Compound; Symmetry; Theory; Result
tetragonal Mo2Cr3; #139; r2SCAN; average DOS within approximately ±0.2 eV of the Fermi level 0.683 states/eV per atom
tetragonal ScPt5P; #123; MACE-MPA-0 (machine-learned potential); "stiffness matrix element C44 59.18 GPa; Poisson's ratio (Hill) 0.353; aggregate compressional wave velocity VP 4.380 km s⁻¹; transverse elastic wave velocity in the polycrystal 2.086 km s⁻¹; elastic Debye temperature θD 278.5 K"